First-principles data

Task: estimate the r2SCAN+rVV10 result for the Ni_i defect in rhombohedral Bi2Se3.
Answer: closest nickel–selenium distance, charge state +2 2.60 Å, closest nickel–selenium distance, charge state +1 2.33 Å and closest nickel–selenium distance, charge state 0 2.39 Å